According to r²SCAN+rVV10, a free-standing Hf<sub>0.5</sub>Zr<sub>0.5</sub>O<sub>2</sub> slab (parent phase: monoclinic P21/c, orientation: (001), cation layers: 6) (Hf and Zr in alternate planes, with 4 H2O taken up on each face per 27 Å² cell) (remark: not checked against measurements; some molecules are loosely bound and turn easily; sensitive to the arrangement of H) has an average bond length d<sub>avg</sub> of O coordinated to 2 metal atoms at the surface with lower E<sub>vac</sub> of 2.03 Å and an average Bader charge of O bonded to 2 cations at the surface with the lower vacuum level of -1.28 e.